Computed values

Formula & Symmetry & Case & Theory & Distance from Hf to its nearest atom (in the bulk) [Å] & Löwdin charge of Hf (in the bulk) [e] \\
\hline
Nb (niobium) & Im$\bar{3}$m & hafnium replacing niobium at the pure edge (1/2)⟨111⟩ dislocation, 1/2⟨111⟩(110) slip system, dislocation line along ⟨112⟩, one defect every 8.0 Å along the dislocation & DFT-PBEsol & 2.89 & -0.03 \\